Computed values

[rev-vdW-DF2] reaction Ru(PhEt)(chd)* → Ru(cyclo[C(CHCH3)CHCHCHCHCH])(chd)* + H* on Ru(0001) precovered with 0.6 PhEt per nm², 1.59 nm² cell, PhEt: ethylbenzene, chd: 1,3-cyclohexadiene (remark: this method missed its lab check on clean surfaces' barriers; any barrier to entering the layer is left out): saddle-point energy with respect to the gaseous reactant = -1.35 eV
[r2SCAN+rVV10//rev-vdW-DF2] MoO2Br2(ads) → MoOBr2(ads) + O(ads) on Mo(110) at a C2H5 precoverage of 3.6 nm⁻², supercell area of 1.12 nm² (remark: the same calculation in rev-vdW-DF2 missed its lab check on clean surfaces' barriers; the layer rearranges into a higher form than its reference, and a lower one may exist): saddle-point energy with respect to the gaseous reactant = -5.26 eV, transition-state destabilization relative to the clean surface, both energies referenced to the gas (positive = less stable) = 0.45 eV